Compound	Space group	Functional	Lattice parameter a [Å]	c-axis length [Å]
Hf8CN4	R-3m	r2SCAN	6.414	15.78